wurtzite-structure GaN containing 8.33 at.% beryllium and 8.33 at.% hafnium relative to total cations (zero stress, single Ga₄₀Be₄Hf₄N₄₈ SQS, lowest-energy unconstrained switching path found, 48 f.u. reversed) was studied in PBEsol (remark: not checked against measurements), where its switching barrier equals 95.7 meV per formula unit. An O atom (bonded to 4 Zn; 3.11 Å from the defect) at interstitial H (charge -1; as a hydroxyl; nearest metals Zn at 2.3 Å, Zn at 2.5 Å, Zn at 2.5 Å, Zn at 2.6 Å and Zn at 2.9 Å) in amorphous In-Ga-Zn oxide (In:Ga:Zn = 1:1:4) was studied in r2SCAN (remark: not checked against measurements; a learned potential made the glass; metals trap two of the electrons, and in HSE06 such forms are almost never as stable as charge +1; includes a lasting rearrangement of the glass; without the cell's charged background, about 0.2 eV higher per unit of positive charge; with the core hole its sign may differ), where its initial-state O 1s binding-energy shift (relative to its element's mean in the defect-free film) equals 0.47 eV and its initial-state O 1s binding-energy shift (relative to the same atom without the defect) equals -0.17 eV.